First-principles data

1. SrLaPtAu in Amm2: DFT (r2SCAN) ρλ along the worst axis 20.2 ×10⁻¹⁶ Ω m²
2. Hf2N2O in P1, No. 1: DFT (r2SCAN) first-neighbor distance r(Hf–N) 2.06 Å, first-neighbor distance r(Hf–O) 2.08 Å